Simulation summary

Q: What does r²SCAN molecular dynamics give for the recoil ejection of HfCl3 from the surface of Cl-modified a-HfO₂ (O → 2 Cl, 7.5 per nm²), initially bare (HfCl₃ recoiling as a unit along the outward normal, bound to the surface by 3 Hf–Cl bonds, its Hf initially 1.39 Å below the uppermost atom, 1.19 nm² supercell at 0 K) (remark: not checked against measurements; it probably comes clear as an ion, and the cost of making it neutral is counted; it passes close to another atom; a learned potential made the glass; the threshold for a recoil of one of its atoms alone could be quite different)?
A: The ejection threshold energy, Hf leaving as HfCl₄ is 4.38 eV.